formula	case	method	remark	log₁₀ of the forward rate constant k_f (s⁻¹) at 200 °C	log₁₀ of the forward rate constant k_f (s⁻¹) at 300 °C	log₁₀ of the forward rate constant k_f (s⁻¹) at 400 °C	log10 k_b (s⁻¹ per site, unit coverages) at 300 °C
the reaction Ru(CH3NC(CH3)NCH2)(Me-amd)(CO)2* → Ru(Me-amd)(CO)2* + CH3NC(CH3)NCH2* on Ru(10-11)	Me-amd: N,N'-dimethylacetamidinate	harmonic transition-state theory on r²SCAN+rVV10//rev-vdW-DF2	the same calculation in rev-vdW-DF2 missed its lab check on barriers	11.5	11.9	12.2	1.1
CH2C* dissociation to CHC* + H* at the (321) surface of molybdenum	-	harmonic transition-state theory on rev-vdW-DF2	this method missed its lab check on barriers	9.6	10.3	10.7	3.0